compound; space group; case; method; remark; result
tetragonal SrZrPd2; P4/mmm; -; hybrid DFT (HSE06); -; density of states within about 0.4 eV of the Fermi energy 0.494 states/eV per atom
ZrMoSeTe3; P3m1; neutral Te vacancy (site 3 of 3), 24-atom cell; r2SCAN+rVV10; doubtful: the average over energy may be far from the value at the Fermi level itself, and can even change the other way; density of states within about 0.4 eV of the Fermi energy 0.253 states/eV per atom
Ti3Mo2Pt; P4/mmm; neutral H interstitial, 24-atom cell; hybrid DFT (HSE06); -; density of states within about 0.4 eV of the Fermi energy 0.711 states/eV per atom
rhombohedral Ti7C2N5; R-3m; P_N center (site 3 of 3), dopant: P, 20%; WC; -; density of states within about 0.4 eV of the Fermi energy 0.419 states/eV per atom
tetragonal RuCu3Zn4; P4/mmm; neutral V_Zn center, periodic cell with 32 atoms; DFT (PBEsol); -; density of states within about 0.4 eV of the Fermi energy 0.370 states/eV per atom
monoclinic Ti8N3O; C2/m; -; vdW-DF3-opt2; -; density of states within about 0.4 eV of the Fermi energy 0.769 states/eV per atom
tetragonal Y2ZrInC; P4/mmm; Ag_In center, 1 in every 6 substituted; DFT (PBEsol); -; density of states within about 0.4 eV of the Fermi energy 0.547 states/eV per atom
rhombohedral Mo3S3Br; R-3; -; hybrid DFT (HSE06); -; density of states within about 0.4 eV of the Fermi energy 0.429 states/eV per atom
monoclinic Sr6Au9Ag3Al11Cd; P2; -; DFT (PBEsol); -; density of states within about 0.4 eV of the Fermi energy 0.472 states/eV per atom
triclinic SrAu3Si2; P-1; Sn_Si center (6-fold site), 1 in every 8 substituted; HISS; -; density of states within about 0.4 eV of the Fermi energy 0.292 states/eV per atom
monoclinic TaPt2S2Se4; Cm; neutral V_Pt center (next to 1 S and 5 Se), periodic cell with 27 atoms; rVV10; -; density of states within about 0.4 eV of the Fermi energy 0.333 states/eV per atom
orthorhombic SrCu2O3; Cmmm; Co_Cu center, dopant: Co, 12.5%; hybrid DFT (HSE06); doubtful: the cell isn't fully relaxed; "density of states within about 0.4 eV of the Fermi energy 0.000 states/eV per atom; net spin magnetization integrated over the cell 2 Bohr magnetons; max. atomic spin moment m_s 2.569 Bohr magnetons"
trigonal V2W6CN7; P3m1; P_N center (site 7 of 7), dopant: P, 14.3%; hybrid DFT (HSE06); -; density of states within about 0.4 eV of the Fermi energy 0.329 states/eV per atom
tetragonal VPd4Ni3Ge4; P-4m2; Li_Ni center (site 3 of 3), 1 in every 12 substituted; DFT (r2SCAN); -; "density of states within about 0.4 eV of the Fermi energy 0.432 states/eV per atom; spin polarisation of the electronic states near the Fermi level -12.70 %; net spin magnetization integrated over the cell 9.728 Bohr magnetons; max. atomic spin moment m_s 1.852 Bohr magnetons"
trigonal Ti2W4CN5; P3m1; neutral V_Ti center (next to 6 N), periodic cell with 48 atoms; r2SCAN+SOC; -; density of states within about 0.4 eV of the Fermi energy 0.415 states/eV per atom
trigonal Nb6FeSn2; P31m; Cd_Sn center, 1 in every 6 substituted; DFT (PBEsol); -; density of states within about 0.4 eV of the Fermi energy 0.851 states/eV per atom